- GaIn3P2Sb2 (Pm), Al-on-In substitution (AlIn) (site 1 of 3), on 1 of 12 sublattice sites: r²SCAN+rVV10+SOC near-Fermi-level density of states (DOS, window half-width ≈ 0.4 eV) 0.080 states/eV per atom
- Sc4Zr (I4/m): GGA-PBEsol incompressibility 62 GPa
- Ti2Ta2Ru3Cu (R3m), (11-20) surface, 10.9 Å film: r²SCAN+D3(BJ)-ATM near-Fermi-level density of states (DOS, window half-width ≈ 0.2 eV) 0.549 states/eV per atom
- Ba2SrV2O8 (R-3m), neutral V vacancy, 26-atom cell, from the pure elements: GGA-PBEsol (remark: doubtful: the cell's symmetry or starting geometry may have kept it from a lower structure) defect formation enthalpy ΔH_f 13.00 eV
- Ag4SiSe4 (Cm), (010) surface, 8.8 Å film: r²SCAN ⟨d_NN⟩ 2.434 Å, film thickness measured between the outermost atomic centers 8.410 Å, shortest interatomic contact 2.241 Å
- InS (Pnnm), Bi substituting for S, 1 in 16: PBEsol+D3(BJ) calculated maximum gap around the Fermi energy 0.678 eV, calculated electronic gap between occupied and empty levels 0.000 eV [expt.: undoped InS (β, orthorhombic, Pnnm): band gap = 2.07 eV (indirect)]
- Bi4Br3Ca4IO8 (Cm): HSE E_f -1.98 eV atom⁻¹
- CdIn4SSb4 (R3m), (11-20) face, 9.1 Å thick film: r²SCAN+D3(BJ)-ATM E_vac − E_CBM 3.72 eV
- CrV3 (Immm): PET-OMat-S (machine-learned potential) incompressibility 187 GPa
- Mn5O8 (R-3m), Cl substituting for O (3-fold site), 1 in 16: GGA-PBEsol near-Fermi-level density of states (DOS, window half-width ≈ 0.4 eV) 0.485 states/eV per atom, spin polarization near E_F -55.13 %, total spin magnetic moment of the cell 30.17 μ_B, max. atomic spin moment m_s 3.743 μ_B
- EuTiO3Cl (C2/m), (100) surface, 9.3 Å film: r²SCAN ionisation energy 6.03 eV
- Mo3Se3Te5V (P3m1), neutral vanadium-on-Se antisite defect (site 1 of 3), supercell size: 36 atoms, reference: pure elements: DFT-LDA (remark: doubtful: it includes the strain energy of another functional's geometry) defect formation enthalpy ΔH_f 3.51 eV
- Fe5Si3 (P63/mcm), Sb-on-Fe substitution (SbFe) (15-fold site), on 1 of 20 sublattice sites: SCAN+rVV10 (remark: doubtful: it includes the strain energy of another functional's geometry) substitution energy 2.92 eV
- CuS3ScSn (Cmc21): GGA-PBEsol E_f -1.06 eV atom⁻¹
- CN (Pnnm), (010) face, 7.9 Å thick film: TASK (remark: doubtful) WF 3.97 eV
- Co2Sc5 (C2/c), (110) face, 10.8 Å thick film: r²SCAN surface energy γ 1.46 J/m^2